GeTaCSn [Pmm2] by MACE-MPA-0 (machine-learned potential) (remark: doubtful: it relaxed to a cell whose proportions differ from the given one's by over 8%) → lowest zone-center optical phonon frequency (negative if imaginary) 40.13 cm^-1
SnF2 [P41212, no. 92], -0.8% [100] uniaxial strain by PBE → E_strain 0.016 meV atom⁻¹, longitudinal stress in uniaxial tension (+) or compression (−) -0.065 GPa